Ge-substituted ZrO2 (monoclinic, P21/c) with a Ge cation fraction of 3.12%, unstressed, disorder represented by a single Zr31GeO64 quasirandom cell
functional: r²SCAN+rVV10
remark: not checked against measurements
shortest edge of the pseudocubic cell: 5.126 Å
middle edge of the pseudocubic cell: 5.199 Å
longest edge of the pseudocubic cell: 5.317 Å

the gas-phase dissociative ionization e⁻ + Sn(OH)(dmamp) → Sn(dmamp)⁺ + OH + 2 e⁻, dmamp: 1-dimethylamino-2-methyl-2-propoxo
functional: B2GP-PLYP-D3(BJ)//ωB97X-D3(BJ)
remark: not checked against measurements
thermochemical threshold energy at 0 K: 9.41 eV

gas-phase reaction InCl2(OtBu) → InCl(OtBu) + Cl
functional: a collision-limit estimate on CCSD(T)//PBE0-D3(BJ)
remark: not checked against measurements
log10 of an upper bound on the high-pressure rate constant in s⁻¹ (200 °C): -22.7
log10 of an upper bound on the high-pressure rate constant in s⁻¹ (300 °C): -15.7
log10 of an upper bound on the high-pressure rate constant in s⁻¹ (400 °C): -10.9

RhSi (space group Pnma), interstitial B, another low site, B next to 3 Rh and 4 Si, 1.66 Å from the nearest ideal Rh site
functional: r²SCAN+rVV10 on rescaled r²SCAN geometries
remark: not checked against measurements
relative energy (above r2SCAN's most stable site, which has B next to 4 Si and 5 Rh; without zero-point energy): 0.15 eV